dried a-SiO2 substrate with strained Si exposed at the surface and free OH at 1.4 groups/nm², reaction GeCl4 → GeCl3* + Cl*, 1.45 nm² of surface per supercell | r2SCAN+rVV10 (remark: one patch of a glass that a learned potential made; the slab has a lower form) | d_TS(Cl–Si) of the bond formed in the reaction 2.30 Å | d_TS(Ge–O) of the bond formed in the reaction 2.24 Å | Si–O separation at the saddle point for the bond that breaks 1.83 Å | minimum possible magnitude of the transition state's imaginary frequency 67 cm^-1